Within DFT-PBEsol, Sn_In in trigonal La3RhAg2In3 (space group No. 157) (1 in 9) is found to have a density of states within about 0.4 eV of the Fermi level of 0.844 states/eV per atom.
K substituting for Sr in Sr2ScPd7P3 (space group I-4m2) (1 in 4) was studied in DFT-HSE06, where its density of states within about 0.4 eV of the Fermi level equals 0.340 states/eV per atom.
Fe3Pd5 (space group Cmmm) was studied in DFT-PBEsol, where its density of states within about 0.4 eV of the Fermi level equals 0.854 states/eV per atom, its spin polarisation near the Fermi level equals -57.88 % and its largest spin moment on one atom equals 3.130 μB.
tetragonal BaYMn4P4 (space group No. 123) was studied in HSEsol, where its density of states within about 0.4 eV of the Fermi level equals 0.394 states/eV per atom, its spin polarisation near the Fermi level equals -20.41 % and its largest spin moment on one atom equals 3.497 μB.
Ir_Co in rhombohedral Mn3CoSi4 (space group No. 146) (1 in 4) was studied in DFT-PBEsol, where its density of states within about 0.4 eV of the Fermi level equals 0.799 states/eV per atom, its spin polarisation near the Fermi level equals -8.85 %, its net spin moment of the cell equals 6.69 μB and its largest spin moment on one atom equals 0.699 μB.
Within DFT-r2SCAN, S_C⁰ in trigonal V2CS2 (space group No. 164) (35-atom cell) is found to have a density of states within about 0.4 eV of the Fermi level of 0.435 states/eV per atom.
Within vdW-DF-cx, cubic Mg7Au (space group No. 225) (remark: doubtful) is found to have a density of states within about 0.4 eV of the Fermi level of 0.485 states/eV per atom.
Within MS-PBEl, Fe_Ti⁰ in cubic TiFeNiAl (space group No. 216) (32-atom cell) is found to have a density of states within about 0.4 eV of the Fermi level of 0.416 states/eV per atom, a spin polarisation near the Fermi level of 58.41 %, a net spin moment of the cell of 11.99 μB and a largest spin moment on one atom of 2.772 μB.
A neutral Ir-on-In antisite (site 1 of 2) in IrIn8O8 (space group I4/mmm) (34-atom cell) was studied in r2SCAN+D3(BJ)-ATM, where its density of states within about 0.4 eV of the Fermi level equals 0.047 states/eV per atom, its net spin moment of the cell equals 0.000 μB and its largest spin moment on one atom equals 0.000 μB.
Within TM, H_i⁰ in monoclinic Hf10PtSb5 (space group No. 5) (32-atom cell) is found to have a density of states within about 0.4 eV of the Fermi level of 0.613 states/eV per atom.
Within MS1, Au_In⁰ in trigonal Ca3AuIn3Ge2 (space group No. 157) (27-atom cell) is found to have a density of states within about 0.4 eV of the Fermi level of 0.257 states/eV per atom.
N_C (next to 5 Ti and 1 V) in tetragonal Ti2VC3 (space group No. 139) (6.67% N) was studied in DFT-HSE06, where its density of states within about 0.4 eV of the Fermi level equals 0.279 states/eV per atom.